ZrC (zirconium carbide) (Fm3̄m, cubic), Ag_Zr | optB86b-vdW on r²SCAN geometries (remark: not checked against measurements) | solution energy of Ag relative to bulk Ag and bulk Zr 7.26 eV
interstitially incorporated Ni in amorphous Zn₂SiO₄, charge +2, Fermi level at mid-gap, mean over cells' lowest sites | r²SCAN+rVV10 on r²SCAN geometries (remark: not checked against measurements; a learned potential made the glass) | incorporation energy with respect to bulk Ni -0.24 eV | solution energy relative to an isolated Ni atom -5.09 eV
VN (vanadium nitride) (P6̄m2, hexagonal), Ga_N | optB86b-vdW on r²SCAN geometries (remark: not checked against measurements) | E_sol(Ga) vs. bulk Ga and N₂ 8.79 eV
RuSi (ruthenium monosilicide) (Pm3̄m, cubic), Hf_Ru | r2SCAN (remark: not checked against measurements; may not be converged with the cell's size) | solution energy of Hf relative to bulk Hf and bulk Ru 2.63 eV
interstitially incorporated Ag in amorphous HfO₂, charge +2, Fermi level at mid-gap, mean over cells' lowest sites | PBEsol on r²SCAN geometries (remark: not checked against measurements; a learned potential made the glass; charge or spin leaves the guest in some cells; the glass settled further in some cells) | incorporation energy with respect to bulk Ag 3.15 eV | solution energy relative to an isolated Ag atom 0.07 eV
Zr (P63/mmc), Cr on Zr's site | r2SCAN (remark: not checked against measurements) | heat of solution of Cr from bulk chromium 0.80 eV
NiSi₂ (nickel disilicide) (Fm3̄m, cubic), Ga_Ni, rich limits set by the pure elements or spontaneous vacancies, ignoring other compounds | r2SCAN (remark: not checked against measurements) | heat of solution of bulk gallium at the Ni-rich limit 3.02 eV | heat of solution of bulk gallium at the Si-rich limit 2.69 eV
Ta₄N₃ (I4/mmm, tetragonal), Bi_N, vacancy-ordered rock-salt structure, the lowest of the inequivalent sites | PBEsol on r²SCAN geometries (remark: not checked against measurements) | E_sol(Bi) vs. bulk Bi and N₂ 12.12 eV
NbN (niobium nitride) (#187), silver-for-nitrogen substitution | r2SCAN (remark: not checked against measurements) | E_sol(Ag) vs. bulk Ag and N₂ 11.78 eV
TiTaN₂ (I4₁/amd, tetragonal), Mn_Ti, an ordered alloy | PBEsol on r²SCAN geometries (remark: not checked against measurements) | solution energy of Mn relative to bulk Mn and bulk Ti 3.33 eV
non-crystalline MgSiO₃, one Ar atom, at one cell's lowest site, centred 2.47 Å from the nearest atom of the undisturbed glass, closest contact Ar to O 2.74 Å | r²SCAN on r²SCAN+rVV10 geometries (remark: not checked against measurements; a learned potential made the glass; bonds of the glass change) | dissolution energy (referenced to the free gas, negative if favorable) 0.67 eV
TaB₂ (tantalum diboride) (P6/mmm, hexagonal), Ru_B | PBEsol on r²SCAN geometries (remark: not checked against measurements) | solution energy of Ru relative to bulk Ru and bulk B 2.44 eV
CoSi2 (Fm-3m), Bi on Co's site | optB86b-vdW on r²SCAN geometries (remark: not checked against measurements) | solution energy of Bi relative to bulk Bi and bulk Co 5.18 eV
Ta₄N₅ (I4/m, tetragonal), V_N–O complex, the lowest of the inequivalent N sites, O next to 5 Ta and 1 N, including the vacancy's formation, O taken from H2O with release of H2, removed N referred to the pure element | PBEsol on rescaled r²SCAN geometries (remark: not checked against measurements) | solution energy E_sol excluding zero-point energy 1.45 eV | zero-point-corrected dissolution energy (zero-point term from r²SCAN) 1.23 eV
Al3Sc (Pm-3m), Be on Sc's site | RPBE on r²SCAN geometries (remark: not checked against measurements) | solution energy of Be relative to bulk Be and bulk Sc 3.23 eV
W (tungsten) (Pm3̄n, cubic), Siᵢ | PBEsol on r²SCAN geometries (remark: not checked against measurements) | heat of solution of Si from bulk silicon 5.02 eV
WSi2 (I4/mmm), Sb on Si's site, rich limits set by the pure elements or spontaneous vacancies, ignoring other compounds | optB86b-vdW on r²SCAN geometries (remark: not checked against measurements; may not be converged with the cell's size) | heat of solution of bulk antimony at the W-rich limit 2.13 eV | heat of solution of bulk antimony at the Si-rich limit 2.59 eV
NbC (niobium monocarbide) (Fm3̄m, cubic), Mn_Nb, rich limits set by the pure elements or spontaneous vacancies, ignoring other compounds | optB86b-vdW on r²SCAN geometries (remark: not checked against measurements) | heat of solution of bulk manganese at the Nb-rich limit 1.28 eV | heat of solution of bulk manganese at the C-rich limit 1.15 eV
non-crystalline CaMgSi₂O₆, one H2O molecule, at one cell's lowest site, centred 0.99 Å from the nearest atom of the undisturbed glass, closest contact H to O 1.41 Å | r²SCAN+rVV10 (remark: not checked against measurements; a learned potential made the glass; bonds of the glass change; for the intact gas, which may also react with the glass) | dissolution energy (referenced to the free gas, negative if favorable) -1.28 eV | ZPE correction to E_sol 0.10 eV
NbAl₃ (niobium trialuminide) (I4/mmm, tetragonal), Rh_Al, the lowest of the inequivalent sites | RPBE on r²SCAN geometries (remark: not checked against measurements) | solution energy of Rh relative to bulk Rh and bulk Al -0.06 eV
HfC (hafnium carbide) (Fm3̄m, cubic), Sb_C | r2SCAN (remark: not checked against measurements) | defect formation energy of dissolved Sb, carbon chemical potential from diamond, Sb from its bulk 6.28 eV
Nb₄N₃ (I4/mmm, tetragonal), Li_Nb, the lowest of the inequivalent sites, rich limits set by the pure elements or spontaneous vacancies, ignoring other compounds | optB86b-vdW on r²SCAN geometries (remark: not checked against measurements) | heat of solution of bulk lithium at the Nb-rich limit 0.26 eV | heat of solution of bulk lithium at the N-rich limit -1.76 eV
HfB₂ (hafnium diboride) (P6/mmm, hexagonal), Wᵢ | RPBE on r²SCAN geometries (remark: not checked against measurements; may not be converged with the cell's size; it pushes an atom of B off its site) | heat of solution of W from bulk tungsten 13.02 eV
H-free amorphous silicon oxycarbide (9% C) with one extra Ag atom, charge +1, Fermi level at mid-gap, mean over cells' lowest sites | r2SCAN (remark: not checked against measurements; the glass is a bond-switching model) | incorporation energy with respect to bulk Ag 1.76 eV | solution energy relative to an isolated Ag atom -1.11 eV